According to PBEsol, RhCo₄ (110) (No. 139) (film thickness 5.4 Å) has an electronic density of states near the Fermi level (within about 0.2 eV) of 1.534 states/eV per atom, a spin polarization near the Fermi level of -61.71 % and a largest local spin magnetic moment μ_spin of 1.950 μ_B.
At the r2SCAN level, RhPtPd₂Ga₂ (110) (No. 26) (film thickness 3.6 Å) shows an electronic density of states near the Fermi level (within about 0.2 eV) of 0.766 states/eV per atom.
According to vdW-DF-cx, the point defect Pb(Al) in tetragonal Pt₃Al (No. 127) (substitution level 1/8) has an electronic density of states near the Fermi level (within about 0.4 eV) of 0.562 states/eV per atom.
According to PBEsol, Mo4Cr (I4/m) has a bulk modulus B_0 of 277 GPa.
According to HSE06+D3, HfSe2 (R-3m) has an atomic volume of 26.2 Å^3/atom.
At the MS-PBEl level, PtPdV₆Si₂Ge₂ (No. 6) shows an electronic density of states near the Fermi level (within about 0.4 eV) of 0.683 states/eV per atom.
At the r2SCAN level, a neutral Te-on-Bi antisite in a sheet of SiBiTe3 (30-atom cell) shows a total spin moment m_s of the cell of 1 μ_B and a largest local spin magnetic moment μ_spin of 0.395 μ_B.
According to MACE-MPA-0 (machine-learned potential), Pt3Zn2 (P4/mmm) has a ΔH_f of -0.46 eV/atom.
At the PET-MAD-S 1.6 (machine-learned potential) level, LiBaInCl₆ (No. 149) shows a single-crystal elastic constant C44 of 16.34 GPa, a Poisson's ratio (Hill) of 0.322, a longitudinal sound velocity v_l (polycrystalline) of 3.707 km/s, a polycrystalline shear wave velocity of 1.901 km/s and an elastic Debye temperature θ_D of 208.9 K.
According to r2SCAN, Li₈Rh₄Al₃Ga (No. 215) has an atomic volume of 13.2 Å^3/atom.
At the r2SCAN level, the point defect Zn(Al) in MgY₂Al (No. 123) (substitution level 1/8) shows a substitutional energy of 0.38 eV.
According to r2SCAN, the point defect Ba(Rb) in Rb₂Pt₃Se₄ (No. 69) (substitution level 1/8) has a lattice parameter along the a axis of 6.593 Å, a unit-cell parameter b of 11.25 Å, a unit-cell edge length c of 13.40 Å, a ⟨d_NN⟩ (dopant site, 15-fold coordination) of 3.735 Å and a lattice volume change on a per-atom basis of -0.956 %.